Simulation summary

When NbNiAl2 in I-4m2 is calculated with PBE, the enthalpy of formation is -0.27 eV atom⁻¹.

We ran PBE+D3(BJ) on a neutral monovacancy (V_Se) in trigonal Se in P3221, #154 (27-atom cell, from the pure elements) (remark: doubtful) and found that its formation enthalpy is 1.31 eV.

When the (11-20) surface of CoFe in R-3m (6.2 Å film) is calculated with PBEsol, the magnetic moment per atom is 2.19 μB/atom.

We ran PBE on Mo2AsP(010) in Pmc21, #26 (6.4 Å film) and found that its density of electronic states g(E) within roughly 0.2 eV on either side of the Fermi level is 0.701 states/eV per atom.